Calculations on the (001) facet of CuPtSb (Cmce) (6.4 Å film) with r2SCAN meta-GGA (remark: doubtful) yield a work function φ of 4.7 eV.
With HSE06 hybrid DFT, we obtain for the (100) surface of Ba2Au5Ga (I4mm) (13.0 Å film) (remark: doubtful: the cells may differ in a second way, such as a distortion that only some of them made, so their differences needn't come from the stated change) a work function φ of 3.8 eV.